Calculated properties

Compound & Space group & Case & Theory & Result & lab value \\
\hline
ZnO (zinc monoxide) & - & - & r2SCAN & calculated widest gap near the Fermi level 1.238 eV; calculated gap between filled and empty levels 1.238 eV & band gap 3.2 eV (wurtzite) \\
ordered Cs0.75Rb0.25Cl & Pm-3m & - & HSE06 & calculated band gap 6.08 eV & - \\
ordered Pt2Ge1.5Si1.5 & P-6m2 & neutral V_{Ge} center (6-fold site), 30-atom cell, from the pure elements & PET-OMat-S (machine-learned potential) & formation energy 1.23 eV & - \\
(10-10) NiAs-type SnCu surface & P6_3/mmc & 14.1 Å film & LDA & mean distance to the nearest neighbour 2.541 Å; distance between the film's outermost nuclei 12.59 Å; shortest distance between two atoms 2.446 Å & - \\